DFT results

[DD-PBE0 on HSE06 geometries] α-quartz silica, V_Si–F_O, charge -2, spin 1/2, about C1 symmetry, nucleus: O with 1 Si at 1.58 Å, 2.29 Å from the atom with the most spin (remark: HSE06, which gave the structure, may spread the hole too far): isotropic ¹⁷O hyperfine coupling a = -127 MHz, axial ¹⁷O hyperfine coupling b (A∥ = a + 2b) = -40.3 MHz, quadrupole coupling eQVzz/h of ¹⁷O = -4.84 MHz, net spin on the atom (in its Voronoi cell) = 0.250 electrons
[HSE06] monoclinic hafnium oxide (P2_1/c), point defect Ta_Hf, charge -1, spin 1, about C1 symmetry, nucleus: O with 3 Hf at 2.13 to 2.23 Å and 1 Ta at 2.21 Å, 2.21 Å from the atom with the most spin: isotropic ¹⁷O hyperfine coupling a = 1.96 MHz, axial ¹⁷O hyperfine coupling b (A∥ = a + 2b) = -2.08 MHz, quadrupole coupling eQVzz/h of ¹⁷O = -0.99 MHz, field-gradient asymmetry η = 0.14, net spin on the atom (in its Voronoi cell) = 0.078 electrons, net s spin on the atom (in its PAW sphere) = -0.001 electrons